Computed values

interstitial oxygen in the asymmetric Σ75 52.2° grain boundary (3 $\bar{4}$ 0)/(2 $\bar{1}$1 10) of body-centred cubic tungsten, site no. 1 of 117 in order of increasing energy from a machine-learning potential, 0.66 solutes per nm² by r²SCAN (remark: not checked against measurements) -> binding energy relative to the solute's most stable bulk W site, negative when bound -3.78 eV